Calculated properties

crystal & space group & system & method & remark & result \\
\hline
ULa2O6 & P-3m1 & (11-20) surface, 5.9 Å film & HISS+SOC & - & theoretical bandgap 4.16 eV \\
IrPdZnSn(100) slab & I4̄m2, No. 119 & 12.4 Å film & MS0 & doubtful: it includes the strain energy of another functional's geometry & surface energy 1.33 J m⁻² \\
Cd₄HgO₅ & C2/m, No. 12 & - & MACE-MPA-0 (machine-learned potential) & - & V/N 13.9 Å³/atom \\
3R-silver indium oxide & - & substitutional zirconium on the indium site, 1 in 7 & DFT-r2SCAN & - & a 3.293 angstrom; lattice parameter c 19.12 angstrom; average bond length at the dopant site (6 nearest neighbors) 2.122 angstrom; volume change per atom 1.444 % \\
Ru2PtNiAl4 & R-3m & (11-20) surface, 8.4 Å film & HSE03 & doubtful & DOS within ~0.2 eV of EF 0.335 states/eV per atom \\
KGaSe2 & C2/c & - & DFT-HSE06 & - & hole effective mass mh* harmonically averaged over directions 1.093 m0 \\
6H-zinc sulphide & P6₃mc, No. 186 & substitutional chromium on the zinc site (site 3 of 3), 1 in 18 & DFT-HSE06 & - & theoretical ε(lowest unoccupied) − ε(highest occupied) 1.658 eV; total spin moment ms of the cell 4 μB; maximum local spin moment 3.556 μB \\
Cd₂ZnSSe₂ & Pm, No. 6 & substitutional bromine on the selenium site (site 3 of 4), 1 in 8 & DFT-HSE06 & - & theoretical widest band gap in the vicinity of the Fermi level 1.442 eV; theoretical ε(lowest unoccupied) − ε(highest occupied) 0.000 eV \\
Ca₂Pd₃AgSb₄ & P4̄m2, No. 115 & - & DFT-r2SCAN & - & a 4.521 angstrom; lattice parameter c 11.30 angstrom \\
SrAlSiH & - & (11-20) film, about 8 Å thick, with F for the outermost H & DFT-HSE06 & - & theoretical min. direct gap 1.531 eV \\
Au7Zn2Ga2 & Imm2 & (010) surface, 6.2 Å film & HISS & doubtful: it includes the strain energy of another functional's geometry & surface energy 0.67 J m⁻² \\
Nb2Mn3Rh & P63/mmc & Ru substituting for Rh, 1 in 6 & r2SCAN+SOC & - & DOS within ~0.4 eV of EF 1.040 states/eV per atom \\
NbIr & Pmma, No. 51 & - & rev-vdW-DF2 & doubtful: it includes the strain energy of another functional's geometry & formation energy per atom -0.51 eV atom⁻¹ \\
PdAuSb4 & P4/mmm & - & DFT-r2SCAN & - & V/N 25.2 Å³/atom \\
Ti₆CoGa₂ & P6̄2m, No. 189 & - & DFT-HSE06 & - & DOS within ~0.4 eV of EF 0.812 states/eV per atom \\
MgZn₃SeTe₃ & Cm, No. 8 & neutral zinc monovacancy (next to 4 Te), 32-atom cell, from the pure elements & r2SCAN+D3(BJ)-ATM+SOC & doubtful: it includes the strain energy of another functional's geometry & E_form 2.58 eV \\
Cs₂NaTiBr₆ & Fm3̄m, No. 225 & - & PET-OMat-S (machine-learned potential) & without LO-TO splitting & highest Γ-point phonon frequency 226 cm⁻¹ \\
Ta₂W₃Mo₄(112̄0) slab & P3̄m1, No. 164 & 8.9 Å film & DFT-PBEsol & - & surface energy 3.27 J m⁻² \\
NbWCo₄ & P3̄m1, No. 164 & substitutional titanium on the niobium site, 1 in 6 & DFT-PBEsol & - & substitution energy -0.31 eV \\
Sr4Mg3 & - & (110) film, about 9 Å thick, with Zn for the outermost Mg & DFT-r2SCAN & - & vacuum work function 2.49 eV \\
InGaNAs & Pmc2₁, No. 26 & substitutional oxygen on the nitrogen site, 1 in 8 & DFT-r2SCAN & - & substitution energy -2.06 eV \\
Nb₂Ir₉Rh & P4/mmm, No. 123 & - & DFT-PBEsol & - & DOS within ~0.4 eV of EF 0.792 states/eV per atom; G_VRH 215.5 GPa; Hill-averaged Young's modulus 536.1 GPa; elastic stiffness c11 567.7 GPa; elastic stiffness c12 239.2 GPa; elastic stiffness c13 237.7 GPa \\
AlGeO₃ & P3̄1m, No. 162 & - & DFT (LDA) & - & V/N 11.5 Å³/atom \\
Bi₂Te₂Se(010) slab & P2₁/m, No. 11 & 4.3 Å film & DFT-r2SCAN & - & E_vac − E_VBM 5.51 eV \\
CaTi₂Ir₂ & I4/mmm, No. 139 & neutral antisite calcium on the titanium sublattice, 25-atom cell & r2SCAN+SOC & - & DOS within ~0.4 eV of EF 0.628 states/eV per atom \\
TaRuGe & P-6m2 & (11-20) surface, 6.4 Å film & DFT-HSE06 & doubtful: it includes the strain energy of another functional's geometry & surface energy 2.46 J m⁻² \\
Sr3Zn2Sn4 & C2/m & (010) surface, 9.3 Å film & DFT (LDA) & - & DOS within ~0.2 eV of EF 0.421 states/eV per atom \\
CaYS₂(112̄0) slab & P6₃/mmc, No. 194 & 5.8 Å film & DFT-PBEsol & - & surface energy 1.10 J m⁻² \\
SrMg₂PtGe(100) slab & I4mm, No. 107 & 4.4 Å film & r2SCAN+SOC & - & vacuum work function 2.58 eV \\
SrB₂C₂(100) slab & P4/mbm, No. 127 & 8.1 Å film & r2SCAN+D3(BJ)-ATM+SOC & doubtful: it includes the strain energy of another functional's geometry & surface energy 2.04 J m⁻² \\
As4S3O & P1 & - & r2SCAN+D3(BJ) & - & hole effective mass mh* harmonically averaged over directions 0.770 m0; G_VRH 14.35 GPa; Hill-averaged Young's modulus 35.31 GPa; highest phonon frequency at q = 0 for the cell used in the calculation 532.6 cm⁻¹; Poisson's ratio from the Hill-averaged bulk and shear moduli 0.231 \\
MgZnO2 & P-421m & neutral O vacancy (next to 1 Mg and 3 Zn), 32-atom cell, from the pure elements & MACE-MPA-0+D3(BJ) (machine-learned potential) & - & E_form 4.79 eV \\